PBEsol on HSE06 geometries gives the La$_{Zr}$-Cl$_{O}$ complex in m-ZrO$_2$ (charge +1, spin 1/2, on the O site with 3 Zr at a mean 2.09 Å, about C1 symmetry, nucleus: Zr with 6 O at 2.04 to 2.23 Å and 1 Cl at 2.60 Å, 4.94 Å from the atom with the most spin) (remark: this charge is never the stable one; the isotropic part lacks core polarization) a ⁹¹Zr anisotropic hyperfine coupling constant b (A∥ = a + 2b) of -3.66 MHz.